Calculated properties

* PtZn3 in Pm-3m, neutral Zn vacancy, 32-atom cell, Zn-rich: DFT-PBEsol E_form 0.88 eV
* RaMnTeO6 in P312, neutral Mn self-interstitial (Mn_i), 27-atom host supercell, chemical potentials taken from the elemental phases: DFT-HSE06 (remark: doubtful: it includes the strain energy of another functional's geometry) E_form -0.42 eV
* In2Al4PSb5 in P1, neutral Sb-site vacancy (VSb) (site 1 of 5), 24-atom host supercell, chemical potentials taken from the elemental phases: MS1 (remark: doubtful: it includes the strain energy of another functional's geometry) E_form 3.28 eV
* Ta5WMo6 in Immm, neutral Mo-site vacancy (VMo) (next to 7 Ta and 1 W), 24-atom host supercell, chemical potentials taken from the elemental phases: DFT-PBEsol E_form 3.68 eV
* Zn4Se3Te in Amm2, neutral Zn-site vacancy (VZn) (next to 4 Se), 32-atom host supercell, chemical potentials taken from the elemental phases: DFT (LDA) (remark: doubtful: it includes the strain energy of another functional's geometry) E_form 2.99 eV
* KSe in P-62m, neutral K-site vacancy (VK) (site 1 of 2), 36-atom simulation cell, K-rich chemical potentials: r²SCAN+D3(BJ)-ATM (remark: doubtful: it includes the strain energy of another functional's geometry) E_form 3.22 eV
* Ti3Ir2NiInAl2 in Amm2, neutral Ti-site vacancy (VTi) (site 2 of 2), 27-atom host supercell, chemical potentials taken from the elemental phases: DFT-r2SCAN E_form 3.27 eV
* Sr3HfAl2O9 in P-3m1, neutral Sr-site vacancy (VSr) (site 1 of 2), 45-atom host supercell, chemical potentials taken from the elemental phases: DFT-PBEsol E_form 9.33 eV
* Au5AgGa2 in I4/mcm, neutral Ga-site vacancy (VGa), 32-atom host supercell, chemical potentials taken from the elemental phases: PET-OMat-S (machine-learned potential) E_form 0.27 eV
* spinel SnGe2N4, neutral N-site vacancy (VN), 28-atom host supercell, chemical potentials taken from the elemental phases: DFT-r2SCAN E_form 2.17 eV
* Fe3PtPdNi3 in P4mm, neutral Pt-on-Pd antisite, 32-atom cell, from the pure elements: DFT-HSE06 (remark: doubtful: it includes the strain energy of another functional's geometry) E_form -0.66 eV
* K3CoN6O12 in Fm-3, neutral H interstitial, 44-atom cell, from the pure elements: OFR2 (remark: doubtful: it includes the strain energy of another functional's geometry) E_form 0.49 eV
* La5Y3Sb8 in R-3m, neutral Y-on-La antisite (YLa) (site 1 of 3), 32-atom host supercell, chemical potentials taken from the elemental phases: BLYP (remark: doubtful: it includes the strain energy of another functional's geometry) E_form -0.06 eV
* SrLa2Rh9 in R-3m, neutral La-site vacancy (VLa), 36-atom host supercell, chemical potentials taken from the elemental phases: DFT-PBEsol E_form 4.64 eV
* tetragonal K2RbH2F in I4/mmm, neutral Rb on the K site, 30-site supercell, all Δμ = 0 relative to the elemental phases: DFT-r2SCAN E_form 0.10 eV
* ThIrSi3 in I4mm, neutral Si-on-Ir antisite (SiIr), biaxially strained by -2% in the (001) plane (ordered-cell indices), supercell of 25 atoms, chemical potentials of the pure elements: DFT-r2SCAN (remark: doubtful: it includes the strain energy of another functional's geometry) E_form 4.54 eV